## C at the asymmetric 61.9° grain boundary (1 -5 5)/(-7 -1 1) (Σ17) in fluorite CoSi2, lowest-energy configuration found, 3.96 solute atoms/nm²
DFT (PBEsol) results
remark: not checked against measurements; a lower structure may exist
mean energy change per solute atom on segregation from its lowest-energy site in bulk CoSi2 (negative if trapped): -1.46 eV